Computed values

At the PBE+D3(BJ) level, $\mathrm{Al_{Zn}}$ in ordered Mg$_{0.5}$Zn$_{0.5}$O (space group Pmma, #51) (+2% biaxial strain in the (100) plane ({0001} of the parent hexagonal lattice), 25% Al doping) shows a cell length a of 4.240 angstrom, a cell parameter along the b axis of 3.559 angstrom, a unit-cell edge length c of 6.126 angstrom, an average nearest-neighbor distance at the 5-coordinate dopant site of 1.910 angstrom and a per-atom volume change ΔV/V$_0$ of -0.039 %.
At the GGA-PBE level, $\mathrm{Ni_{Li}}$ in cubic Li$_2$S (1 of 32 replaced) shows a cell length a of 5.687 angstrom, an average nearest-neighbor distance at the 4-coordinate dopant site of 2.414 angstrom and a per-atom volume change ΔV/V$_0$ of -0.700 %.
At the GGA-PBEsol level, RuRhAl$_2$ (space group P4/mmm, #123) shows a cell length a of 2.971 angstrom, a unit-cell edge length c of 5.951 angstrom, a mass per unit volume of 8.154 g/cm^3, an average nearest-neighbor distance of 2.565 angstrom and a minimum atomic pair distance r$_{min}$ of 2.556 angstrom.
According to r2SCAN meta-GGA, $\mathrm{Bi_{Y}}$ (site 1 of 2) in LaY$_2$AlO$_6$ (space group R3, #146) (1 of 6 replaced) has a cell length a of 5.675 angstrom, a unit-cell edge length c of 14.67 angstrom, an average nearest-neighbor distance at the 6-coordinate dopant site of 2.371 angstrom and a per-atom volume change ΔV/V$_0$ of 0.691 %.
According to GGA-PBEsol, $\mathrm{Co_{Al}}$ (site 2 of 2) in ScGaAl$_2$O$_6$ (space group R3, #146) (1 of 8 replaced) has a cell length a of 4.988 angstrom, a unit-cell edge length c of 13.34 angstrom, an average nearest-neighbor distance at the 6-coordinate dopant site of 1.929 angstrom and a per-atom volume change ΔV/V$_0$ of -0.082 %.
At the PBE+D3(BJ) level, $\mathrm{Br_{Se}}$ (next to 1 Pt and 2 Sn) in SnPtS$_2$Se$_2$ (space group Pm, #6) (1 of 8 replaced) shows a cell length a of 5.414 angstrom, a cell parameter along the b axis of 3.722 angstrom, a unit-cell edge length c of 6.405 angstrom, an average nearest-neighbor distance at the 3-coordinate dopant site of 2.858 angstrom and a per-atom volume change ΔV/V$_0$ of 0.796 %.
According to GGA-PBE, HfZrO4 (space group P21/m) has a cell length a of 5.254 angstrom, a cell parameter along the b axis of 3.607 angstrom and a unit-cell edge length c of 7.209 angstrom.
At the GGA-PBEsol level, $\mathrm{Ti_{Ta}}$ (next to 1 B and 5 C) in Hf$_3$Ta$_3$BC$_5$ (space group Cm, #8) (16.7% Ti-doped) shows a cell length a of 13.95 angstrom, a cell parameter along the b axis of 3.200 angstrom, a unit-cell edge length c of 6.421 angstrom, an average nearest-neighbor distance at the 6-coordinate dopant site of 2.232 angstrom and a per-atom volume change ΔV/V$_0$ of -0.539 %.
At the rev-vdW-DF2 level, ordered PtS$_{0.5}$Se$_{1.5}$ (space group Pm, #6) shows a cell length a of 4.968 angstrom, a cell parameter along the b axis of 3.733 angstrom, a unit-cell edge length c of 6.465 angstrom, a mass per unit volume of 9.130 g/cm^3, an average nearest-neighbor distance of 2.478 angstrom and a ∠(a, c) of the conventional cell of 90.23 degrees.
At the GGA-PBEsol level, TaNbAl6 (space group C2/m) shows a cell length a of 9.353 angstrom, a cell parameter along the b axis of 3.826 angstrom, a unit-cell edge length c of 7.652 angstrom, a mass per unit volume of 5.791 g/cm^3, an average nearest-neighbor distance of 2.703 angstrom and a ∠(a, c) of the conventional cell of 114.1 degrees.
At the GGA-PBE level, ordered Si$_{1.5}$Ge$_{0.5}$C (space group Pmm2, #25) shows a cell length a of 3.128 angstrom, a cell parameter along the b axis of 10.61 angstrom and a unit-cell edge length c of 4.838 angstrom.
According to GGA-PBE, Li$_3$AgCl$_3$Br (space group I4mm, #107) has a cell length a of 5.171 angstrom, a unit-cell edge length c of 12.23 angstrom, a mass per unit volume of 3.199 g/cm^3, an average nearest-neighbor distance of 2.517 angstrom and a minimum atomic pair distance r$_{min}$ of 2.399 angstrom.